{"formula": "orthorhombic Y₂NiPt", "sg": "Pmc2₁, orthorhombic", "xc": "r2SCAN", "enthalpy of formation [eV atom⁻¹]": -0.87}
{"formula": "SrCaBiI", "sg": "R-3m", "xc": "r²SCAN shifted to the HSE06 gap + SOC", "theoretical absorption onset relative to the band gap [eV]": 0.19, "photon energy at which the direct absorption coefficient reaches 10 μm⁻¹ [eV]": 2.43, "direct absorption coefficient at 589 nm [per μm]": 0.00, "theoretical maximum power conversion efficiency of a 0.5 μm thick solar cell from direct absorption [%]": 16.6}
{"formula": "monoclinic La₃Ni₃Si", "sg": "C2/m, monoclinic", "xc": "r2SCAN", "real part of the dielectric function at 633 nm": -3.3, "imaginary part of the dielectric constant at a wavelength of 633 nm": 19}
{"formula": "CrHfN", "sg": "P4/nmm", "xc": "r2SCAN", "remark": "With all its spins parallel, the crystal lies 208 meV per spin above this order in r2SCAN, which is far less than in the model. So its spins don't follow the model, and none of these values can be relied on", "AFM–PM transition temperature T_N [K]": 810, "T_MFA [K]": 1630, "Curie–Weiss θ [K]": -2080, "magnon energy bandwidth [meV]": 454, "fastest spin-wave speed [km/s]": 93, "lowest magnon velocity [km/s]": 66}
{"formula": "FrAuCl4", "sg": "C2/c", "xc": "r²SCAN+rVV10", "average electron effective mass [m_e]": 2.40}
{"formula": "orthorhombic Ni₃Pt", "sg": "Pmmm, orthorhombic", "xc": "HSE06", "theoretical band-gap energy [eV]": 0.00}
{"formula": "tetragonal Tl₄Cu₃F₁₀", "sg": "I4/mmm, tetragonal", "xc": "r²SCAN+U", "enthalpy of formation [eV atom⁻¹]": -1.91}
{"formula": "tetragonal WFePd₁₄", "sg": "P4/mmm, tetragonal", "xc": "r2SCAN", "atomic volume [Å^3/atom]": 14.8}
{"formula": "Sr2PtGa3", "sg": "Pmm2", "xc": "r2SCAN", "CIELAB lightness L*": 79, "CIELAB a*": 1, "CIE b*": 11, "C* value in CIELAB color space": 11}
{"formula": "tetragonal ScTaFe₂", "sg": "P4/mmm, tetragonal", "xc": "r2SCAN", "electron occupation of the 3d subshell per scandium atom": 2.0, "centre of gravity of the occupied Sc 3d states with respect to the Fermi energy [eV]": -2.12, "electron occupation of the 5d subshell per tantalum atom": 4.0, "centre of gravity of the occupied Ta 5d states with respect to the Fermi energy [eV]": -2.63, "electron occupation of the 3d subshell per iron atom": 7.0, "centre of gravity of the occupied Fe 3d states with respect to the Fermi energy [eV]": -1.70}
{"formula": "FePd6Ga", "sg": "P4/mmm", "xc": "r2SCAN", "volume-specific absorption cross-section σ_abs/V of a small sphere in H₂O (400–700 nm) [μm²/μm³]": 13, "volume-specific absorption cross-section σ_abs/V of a small sphere in H₂O (700–1350 nm) [μm²/μm³]": 3.7}
{"formula": "rhombohedral NiCo₂Ti₃(PO₄)₆", "sg": "R3, rhombohedral", "xc": "r²SCAN+U", "saturation magnetic polarisation J_s [T]": 0.11}
{"formula": "NaPaCl5", "sg": "C2/c", "xc": "r²SCAN+rVV10", "formation energy relative to the convex hull [meV/atom]": 72, "cohesive energy [eV atom⁻¹]": 4.26, "density [g/cm³]": 3.32, "formation enthalpy with spin-orbit coupling [eV atom⁻¹]": -2.180}
{"formula": "trigonal TbMnInBr₆", "sg": "P3̄1c, trigonal", "xc": "r²SCAN+U+rVV10", "mean atoms-in-molecules (AIM) basin volume for Tb [Å3]": 16.5, "mean atoms-in-molecules (AIM) basin volume for Mn [Å3]": 12.4, "mean atoms-in-molecules (AIM) basin volume for In [Å3]": 31.2, "mean atoms-in-molecules (AIM) basin volume for Br [Å3]": 39.4}
{"formula": "monoclinic Ag₂Zn₂Ga", "sg": "C2/c, monoclinic", "xc": "r2SCAN", "Ag 4d partial density of states at the Fermi level per eV per Ag atom": 0.045, "Zn 3d partial density of states at the Fermi level per eV per Zn atom": 0.006, "Ga 4s partial density of states at the Fermi level per eV per Ga atom": 0.079, "Ga 4p partial density of states at the Fermi level per eV per Ga atom": 0.39}
{"formula": "rhombohedral YMoFe", "sg": "R3̄m, rhombohedral", "xc": "r2SCAN", "atomic volume [Å^3/atom]": 18.4}
{"formula": "tetragonal Ta₃Ni₄", "sg": "I4/mmm, tetragonal", "xc": "r2SCAN", "CIELAB lightness L*": 79, "CIELAB a*": -2, "CIE b*": 0.00, "C* value in CIELAB color space": 2}
{"formula": "monoclinic Mg₈AgZn₂", "sg": "C2/m, monoclinic", "xc": "r2SCAN", "remark": "metallic, and in good metals electrons carry most of the heat", "B/G": 1.89, "speed of sound (longitudinal) [km/s]": 4.97, "transverse elastic wave velocity v_t [km/s]": 2.77, "Debye velocity [km/s]": 3.08, "Debye characteristic temperature [K]": 339, "minimum lattice thermal conductivity κ_min [W/(m·K)]": 0.80}
{"formula": "orthorhombic CsAgPuS₃", "sg": "Cmcm, orthorhombic", "xc": "r²SCAN+rVV10", "electron m* (∥ a) [m_e]": 3.5, "electron effective mass along the c axis [m_e]": 9.2}
{"formula": "monoclinic Pb₂CuO₂IBr", "sg": "Cm, monoclinic", "xc": "r²SCAN+rVV10", "atomic volume [Å^3/atom]": 22.1}
{"formula": "monoclinic Li₄VTe₃O₁₂", "sg": "P2, monoclinic", "xc": "r2SCAN", "enthalpy of formation [eV atom⁻¹]": -1.69}
{"formula": "trigonal SrVSbO₆", "sg": "P3̄1c, trigonal", "xc": "r2SCAN", "density-of-states mass of conduction electrons [m_e]": 1.9, "conduction-band effective DOS at 300 K [cm⁻³]": 6.6e+19, "CB1–CB2 separation [eV]": 0.00, "m_h* [m_e]": 8.1, "hole DOS mass m_dh [m_e]": 21, "valence band effective density of states N_v at 300 K [cm⁻³]": 2.5e+21}
{"formula": "KAg3Mn(CN)6", "sg": "P312", "xc": "r2SCAN", "highest spin moment in any atom-centred sphere [μB]": 4.22}
{"formula": "Ba2Au3Zn4Bi", "sg": "P-4m2", "xc": "r2SCAN", "interband contribution to ε_2 at 0.5 eV": 81, "interband contribution to ε_2 at 0.75 eV": 46, "interband contribution to ε_2 at 1 eV": 37, "interband contribution to ε_2 at 1.25 eV": 28, "interband contribution to ε_2 at 1.5 eV": 26, "interband contribution to ε_2 at 2 eV": 18}